{"formula": "bixbyite indium(III) oxide", "sg": "Ia-3", "case": "S on the O site, electrically neutral", "xc": "r²SCAN", "distance from S to In (the nearest In) [Å]": 2.35, "stretching force constant between S and In (the nearest In) [eV/Å²]": 10.7, "distance from S to In (the 2nd nearest In) [Å]": 2.43, "stretching force constant between S and In (the 2nd nearest In) [eV/Å²]": 7.8, "distance from S to In (the 3rd nearest In) [Å]": 2.44, "stretching force constant between S and In (the 3rd nearest In) [eV/Å²]": 7.3}